{"formula": "vanadium manganese bromide (V2MnBr6)", "sg": "C2/m", "xc": "optB86b-vdW", "remark": "not the ground state; doubtful: the gap is so narrow that the bands may be inverted", "hole mass (harmonic mean over directions) [m_e]": 5.145}
{"formula": "lead manganese bromide (PbMn2Br6)", "sg": "C2/m", "xc": "optB86b-vdW+U", "remark": "doubtful", "hole mass (harmonic mean over directions) [m_e]": 1.267}
{"formula": "ZnCdSn2O6", "sg": "R3", "xc": "PBEsol", "hole mass (harmonic mean over directions) [m_e]": 2.063, "shear modulus (Hill average) [GPa]": 73.25, "Young's modulus (Hill average) [GPa]": 192.7, "highest zone-centre vibration of the computed cell [cm⁻¹]": 672.2, "energy of mixing from ZnSnO3 and CdSnO3 in the R3c structure [meV/atom]": 12.80, "Poisson's ratio (Hill average)": 0.315}
{"formula": "barium strontium tin oxide (BaSrSnO4)", "sg": "Cmc21", "xc": "r2SCAN", "remark": "doubtful", "hole mass (harmonic mean over directions) [m_e]": 1.976}